First-principles data

* Rh3InBi2(20-21) surface [No. 191]: r2SCAN+rVV10 vacuum work function 4.42 eV
* ordered U2W0.5Mo0.5(10-13) surface [No. 191]: LDA vacuum work function 4.09 eV
* MoTc4BeSi2(001) surface [No. 140]: r²SCAN vacuum work function 4.43 eV
* Hf3Ge(211) surface [No. 86]: r²SCAN vacuum work function 4.16 eV
* Fe5AlB2(001) surface [No. 140]: r²SCAN vacuum work function 4.14 eV
* ScHfTiN3(010) surface [No. 44]: r²SCAN vacuum work function 2.17 eV
* ZrTa3NbN6(11-22) surface [No. 182]: r²SCAN vacuum work function 4.04 eV
* HfTa2ReOsB2(110) surface [No. 38]: r²SCAN vacuum work function 4.68 eV